* Ni0.25Pd0.75Si in Pnma, random alloy: r²SCAN average Ni–Ni nearest-neighbor distance 2.80 angstrom, average first-neighbour Ni–Pd interatomic distance 2.84 angstrom, average first-neighbour Ni–Si interatomic distance 2.40 angstrom, average Pd–Pd nearest-neighbor distance 2.86 angstrom, average first-neighbour Pd–Si interatomic distance 2.50 angstrom
* wolframite-type ScTaO4, Ta-on-Sc antisite defect, growth conditions most conducive to defect formation: r2SCAN with HSE06 band edges defect formation energy at mid-gap -2.37 eV
* LuRu3O9 in P21/m, (001) surface, terminated by half a layer of Ru, with O beneath, from the bulk band edges: r²SCAN ionization potential (IP) 6.88 eV
* cubic Sc2O3 in Ia-3, Sc vacancy defect adjacent to a N-for-O substitution: r²SCAN association energy (positive = bound) for N_O[4+] + Vac_Sc[0] → (N_O-Vac_Sc)[4+] 4.91 eV, association energy (positive = bound) for N_O[2+] + Vac_Sc[0] → (N_O-Vac_Sc)[2+] 5.36 eV, association energy (positive = bound) for N_O[1+] + Vac_Sc[0] → (N_O-Vac_Sc)[1+] 4.97 eV, association energy (positive = bound) for N_O[0] + Vac_Sc[0] → (N_O-Vac_Sc)[0] 4.32 eV, association energy (positive = bound) for N_O[0] + Vac_Sc[3-] → (N_O-Vac_Sc)[3-] 0.16 eV, association energy (positive = bound) for N_O[1-] + Vac_Sc[3-] → (N_O-Vac_Sc)[4-] -1.38 eV
* Al(IO3)3 in P63, (11-20) surface, O-terminated, with IO, half a layer of O, O, 2 I, half a layer of O, O, O and O beneath, from the bulk band edges: HSE06 ionization potential (IP) 9.25 eV
* Heusler DyPd2Sn, (100) surface, terminated by half a layer of Pd, with DySn beneath: r²SCAN work function 4.05 eV
* Ba6PdAg in P-31c, (10-10) surface, ending in half a plane of Ba4Pd2 over Ba4Ag: r²SCAN surface energy σ 0.43 J/m2
* C6H8CdI2N4 in C2/c, (201) surface, ending in H over H (out of NH), C, C, half a plane of I, C, N (out of NH), H and N: r2SCAN+rVV10 perpendicular relaxation of the outermost hydrogen atoms away from the slab's central plane 0.03 angstrom